Calculated properties

Formula  Symmetry  Case  Functional  Calculated minimum direct energy gap [eV]
InAl5P6  R3  same cell size and shape as InGa5P6  v2-sregTM  2.444